Calculated properties

Compound & Case & Method & Remark & net Co growth per cycle at 200 °C [atoms/nm²] & net Si growth per cycle at 200 °C [atoms/nm²] \\
\hline
thermal ALD of CoSi2 on Co/Si-terminated CoSi2(110) using Co2(CO)8, SiH4 and H2 in sequence & doses: 10 Pa for 2 s then 100 Pa for 10 s then 100 Pa for 10 s, with 5 s purges & a mean-field microkinetic model on rev-vdW-DF2 (worse than guessing on published processes) & this model missed its lab check; growth from the precursor alone may be false; the model has no sink for the precursor's carbon, so any that stays limits growth; self-limited growth, with solid SiC favoured; the amount may depend on the film's assumed reach; growth that counts as self-limited may still rise with the dose & 30 & 60 \\